## KCs2As (#198)
PBE results
net magnetic moment: 0.00 μB/atom

## SrEu(SO3)2 (Pm)
r²SCAN+rVV10 results
remark: the magnetic order is undecided
net magnetic moment: 0.70 μB/atom

## YbCsBr3 (#127)
PBE results
net magnetic moment: 0.00 μB/atom

## potassium chromite (#160)
PBE results
net magnetic moment: 0.00 μB/atom

## BiLi2K (#225)
r²SCAN+rVV10 results
net magnetic moment: 0.00 μB/atom

## AuAgCsSb (#153)
HSE06 results
net magnetic moment: 0.00 μB/atom

## rock-salt BaS (Fm-3m)
r²SCAN+rVV10 results
net magnetic moment: 0.00 μB/atom

## InAg (#51)
r2SCAN results
net magnetic moment: 0.00 μB/atom

## TiCeBa2O6 (#225)
r2SCAN results
net magnetic moment: 0.00 μB/atom

## RbSi3As3 (#31)
r2SCAN results
net magnetic moment: 0.00 μB/atom

## RhCoMn4Ge4 (#25)
r2SCAN results
net magnetic moment: 0.00 μB/atom

## Nb6ZrC (#139)
r²SCAN+rVV10 results
net magnetic moment: 0.00 μB/atom

## La2BrCl2 (#12)
HSEsol results
net magnetic moment: 0.00 μB/atom

## Ni5CaSi3 (#123)
r2SCAN results
net magnetic moment: 0.00 μB/atom

## GaAuTi (#216)
r2SCAN results
net magnetic moment: 0.00 μB/atom

## NbI2Br2 (Immm)
r²SCAN+D4 results
net magnetic moment: 0.00 μB/atom

## vacancy-ordered double perovskite Cs2TeBr6 (Fm-3m)
PBE results
net magnetic moment: 0.00 μB/atom

## Cr5Ba6SiO16 (#146)
r²SCAN+U results
remark: the magnetic order is undecided
net magnetic moment: 0.00 μB/atom

## V2SbO6 (#136)
r2SCAN results
net magnetic moment: 0.33 μB/atom

## SbAs3Se6 (#6)
r²SCAN+rVV10 results
net magnetic moment: 0.00 μB/atom

## YAu2Ge2 (P4/nmm)
r2SCAN results
net magnetic moment: 0.00 μB/atom

## (NH4)2ReCl6 (Fm-3m)
r²SCAN+rVV10 results
net magnetic moment: 0.00 μB/atom

## ThAc2Te4 (#122)
r²SCAN+rVV10 results
net magnetic moment: 0.00 μB/atom

## Mn2Ge3O8 (#12)
r²SCAN+U+rVV10 results
net magnetic moment: 0.00 μB/atom

## AuLaAs (#194)
PBE results
net magnetic moment: 0.00 μB/atom

## ZrGeF6 (R3)
r2SCAN results
net magnetic moment: 0.00 μB/atom

## V3Re3FeSi (R3m)
r2SCAN results
net magnetic moment: 0.00 μB/atom

## ordered In0.5Ga0.5Te (#36)
r2SCAN results
net magnetic moment: 0.00 μB/atom

## ZrNb2NiB4 (Pmmm)
r2SCAN results
net magnetic moment: 0.00 μB/atom

## GaZr2 (#140)
PBE results
net magnetic moment: 0.00 μB/atom

## LiEuH3 (Pm-3m)
HSE06 results
net magnetic moment: 1.40 μB/atom

## HfMoO7Se (#1)
r²SCAN+D4 results
net magnetic moment: 0.00 μB/atom